Cd4ZnTe5 [R3m], temperature: 600, bands: hse06, doping: 21
functional: Boltzmann transport at a constant relaxation time (r²SCAN's bands fitted to HSE06's, without spin-orbit coupling)
peak power factor with holes at 600 K for 10 fs: 28.1 μW/(cm K²)
peak power factor with holes at 600 K for 10 fs along the best axis: 31.8 μW/(cm K²)
ratio of the best axis's peak power factor with holes at 600 K to the worst axis's at that doping: 1.5

zinc-blende CdS, temperature: 600, bands: hse06, doping: 21
functional: Boltzmann transport at a constant relaxation time (r²SCAN's bands fitted to HSE06's, with spin-orbit coupling)
peak power factor with holes at 600 K for 10 fs: 46.5 μW/(cm K²)
peak power factor with holes at 600 K for 10 fs along the best axis: 46.5 μW/(cm K²)
ratio of the best axis's peak power factor with holes at 600 K to the worst axis's at that doping: 1.0

Mg5CdS6 [P31m], temperature: 600, bands: hse06, doping: 21
functional: Boltzmann transport at a constant relaxation time (r²SCAN's bands fitted to HSE06's, with spin-orbit coupling)
peak power factor with holes at 600 K for 10 fs: 32.7 μW/(cm K²)
peak power factor with holes at 600 K for 10 fs along the best axis: 33.9 μW/(cm K²)
ratio of the best axis's peak power factor with holes at 600 K to the worst axis's at that doping: 1.1